Simulation summary

| formula | symmetry | system | theory | remark | calculated band gap at the surface [eV] |
|---|---|---|---|---|---|
| (021) BaRuO$_{4}$F surface | No. 2 | O-terminated, with O, O, O and BaRuF beneath | r²SCAN | - | 0.00 |
| (110) tin(II) tungstate surface | No. 52 | O-terminated, with O, O, W and O beneath | r²SCAN | - | 1.54 |
| (010) ordered Hg$_{0.25}$Zn$_{0.75}$Se surface | No. 31 | HgZnSe-terminated, with Se beneath | r2SCAN+rVV10 | - | 1.12 |
| (110) Ag$_{2}$GeTe$_{2}$Se surface | No. 36 | GeTeSe-terminated, with Ag beneath | r2SCAN+rVV10 | - | 0.18 |
| (10-14) MnGe(BO$_{3}$)$_{2}$ surface | No. 148 | O-terminated, with O and B beneath | r2SCAN+U | - | 3.00 |
| ferroselite (iron diselenide) | - | (010) face, Se-terminated, with Fe beneath | r²SCAN | - | 0.16 |
| (10-11) Y$_{2}$CS surface | No. 166 | terminated by a half-occupied layer of S, with Y beneath | r²SCAN | - | 0.12 |
| Mg2HgCdS4 | I-42m | (102) surface, ending in Mg2HgCdS4 over Mg2HgCdS4 | r²SCAN | - | 2.03 |
| (101) AgMg$_{2}$InTe$_{4}$ surface | No. 121 | terminated by a half-occupied layer of Ag, with Te beneath | r2SCAN+rVV10 | - | 1.41 |
| (011) C$_{2}$H$_{7}$N$_{4}$NaO$_{2}$ surface | No. 62 | H-terminated, with H$_{3}$N beneath | r2SCAN+rVV10 | - | 5.31 |
| YOF | Pnma | (101) surface, ending in F over F | r²SCAN | - | 5.23 |
| (001) magnesium germanium diarsenide surface | No. 122 | terminated by a half-occupied layer of As, with MgGe beneath | r²SCAN | - | 0.76 |
| (100) alpha-sodium monouranate surface | - | O-terminated, with O and Na beneath | r²SCAN | - | 1.89 |
| (101) anti-Ruddlesden–Popper Ca$_{4}$As$_{2}$O surface | No. 139 | terminated by a half-occupied layer of CaO, with Ca beneath | r²SCAN | - | 1.44 |
| (001) Cs$_{2}$ReO$_{3}$Cl$_{3}$ surface | No. 62 | CsOCl$_{2}$-terminated, with Cs beneath | r2SCAN+rVV10 | - | 2.66 |
| (010) lithium manganese(II) phosphate surface | No. 63 | terminated by a half-occupied layer of O, with Li beneath | r2SCAN+U | - | 3.83 |
| IrY$_6$I$_{10}$(011) surface | #2 | outermost layer I, subsurface I (out of YI), I, Y (out of YI), Y and Y | r2SCAN+rVV10 | - | 0.20 |
| (20-1) Sb$_{2}$AsSe$_{2}$ surface | No. 12 | Sb-terminated, with SbAsSe beneath | r2SCAN+rVV10 | - | 0.11 |
| (10-14) CaVO$_{2}$ surface | No. 166 | CaVO$_{2}$-terminated, with CaVO$_{2}$ beneath | r2SCAN+U | - | 1.03 |
| (110) double perovskite barium dysprosium niobate surface | - | terminated by 2 O, with Ba$_{2}$DyNbO$_{2}$ beneath | r²SCAN | 4f levels left out | 2.94 |
| (010) Pr(SO$_{4}$)Cl surface | No. 14 | Pr-terminated, with O beneath | r²SCAN | 4f levels left out | 5.05 |
| (011) CuRhSiS$_{4}$ surface | No. 74 | terminated by a half-occupied layer of Rh, with Cu beneath | r²SCAN | - | 0.24 |
| (10-1) Ca$_{3}$IrO$_{6}$ surface | No. 14 | O-terminated, with O beneath | r²SCAN | - | 0.18 |
| (001) Cs$_{2}$YbCl$_{4}$ surface | No. 139 | Cl-terminated, with Cs beneath | r2SCAN+rVV10 | The ionisation energy lies outside the usual range, so it may be wrong | 0.70 |
| (001) Ba$_{2}$CaSnS$_{4}$ surface | No. 10 | terminated by a half-occupied layer of BaSn, with S beneath | r2SCAN+rVV10 | - | 1.62 |
| (100) C$_{4}$H$_{5}$CdN$_{2}$O$_{4}$P surface | No. 14 | terminated by H (out of CHN), with CN (out of CHN) and C$_{2}$H$_{2}$ beneath | r2SCAN+rVV10 | - | 2.82 |
| BaTe3 | P-421m | (201) surface, ending in half a plane of Ba over 3 Te | r2SCAN+rVV10 | - | 0.97 |
| (100) nickel orthotitanate surface | No. 227 | terminated by a half-occupied layer of Ni$_{2}$O$_{4}$, with Ti beneath | r2SCAN+U | - | 2.56 |
| (110) In$_{3}$AsSe$_{2}$S surface | No. 31 | S-terminated, with InSe beneath | r2SCAN+rVV10 | - | 0.50 |
| (100) SrVN$_{2}$ surface | No. 14 | Sr-terminated, with N beneath | r²SCAN | - | 0.00 |
| CaLa2MoO6 | P21/c | (10-1) surface, ending in O over O and O | r2SCAN+U | - | 1.68 |
| LiTbO2 | Pnma | (011) surface, ending in O over Li | r²SCAN | 4f levels left out | 3.70 |